* alpha-cristobalite SiO2 (101) surface carrying 4.9 × 10¹⁴ single silanols/cm², band of the O-H stretch of OH bonded to Si (2 modes per cell) at the reacting site after the step Hf-O-H* + HfCl4 → Hf-O-HfCl3* + HCl (earlier: HfCl4 binds at O-H and loses Cl as HCl, then H2O replaces the grafted group's Cl with OH, releasing HCl (three times)), 1.6 nm² per periodic cell: r2SCAN+rVV10 (remark: the product may have lower forms) mean bond length ⟨r⟩ of the stretching bonds 0.963 angstrom, Cartesian interatomic force constant along the bond 49.5 eV/Å²
* amorphous InGaZnO4 with 6.9 OH per nm², band of the O-C stretch of CH bonded to two C and O (mixed with the C-C stretch of CH3 bonded to C; one mode per cell) at the reacting site after the step O-AlMe(OiPr)* + H2O → O-Al(OH)(OiPr)* + CH4 (earlier: AlMe2(OiPr) monomer binds at O-H and loses Me as CH4), 1.2 nm² cell: PBEsol (remark: one small patch, and a learned potential made the glass; the product may have lower forms) mean bond length ⟨r⟩ of the stretching bonds 1.457 angstrom
* amorphous HfO2 with a surface fluorine concentration of 6.7 at./nm², band of the antisymmetric Hf-F stretch of F bonded to two Hf (one mode per cell), 1.2 nm² per periodic cell: r2SCAN+rVV10 (remark: one small patch, and a learned potential made the glass) mean bond length ⟨r⟩ of the stretching bonds 2.118 angstrom, Cartesian interatomic force constant along the bond 6.6 eV/Å², band composition (share of the assigned motion) 79 %
* Si(100)-(2×1) with the dangling bond of each dimer atom saturated by H, band of the C-C stretch of CH bonded to two C (mixed with the bend of CH bonded to two C; the 2nd highest in wavenumber of 4 such; one mode per cell) at the reacting site after the step Si-H* + SiPh(OMe)3 → Si-SiPh(OMe)2* + MeOH, 1.2 nm² per periodic cell: r2SCAN+rVV10 (remark: the product may have lower forms) mean bond length ⟨r⟩ of the stretching bonds 1.393 angstrom, Cartesian interatomic force constant along the bond 31.8 eV/Å², band composition (share of the assigned motion) 72 %
* adsorbate-free Ru(0001), band of the C-H stretch of CH3 bonded to N (the 3rd highest in wavenumber of 3 such; one mode per cell) at the reacting site after the step SiMe3* → SiMe2* + Me* (earlier: SiMe3(NMe2) dissociates at its bond to NMe2), 1.0 nm² per periodic cell: PBEsol (remark: the product may have lower forms) mean bond length ⟨r⟩ of the stretching bonds 1.131 angstrom
* adsorbate-free Rh(111), band of the symmetric Co-C stretch of CH bonded to two C and Co (one mode per cell) at the reacting site after the step CoCp(CO)2 → Co(C5H5)(CO)* + CO*, 1.0 nm² per periodic cell: r2SCAN+rVV10 (remark: the product may have lower forms) mean bond length ⟨r⟩ of the stretching bonds 2.057 angstrom, Cartesian interatomic force constant along the bond 5.5 eV/Å², band composition (share of the assigned motion) 67 %
* β-Si3N4(0001) covered with NH2 (6.0 nm⁻²) and NH (6.0 nm⁻²), band of the antisymmetric N-H stretch of weakly hydrogen-bonded NH2 bonded to Si (5 modes per cell) at the reacting site before the step N-MoF5* + NH3 → N-MoF4(NH2)* + HF (earlier: MoF6 binds at N-H and loses F as HF; one surface proton had also moved), 1.5 nm² per periodic cell: r2SCAN+rVV10 mean bond length ⟨r⟩ of the stretching bonds 1.010 angstrom, Cartesian interatomic force constant along the bond 42.2 eV/Å², H-bond distance from H to the acceptor F or N 2.38 angstrom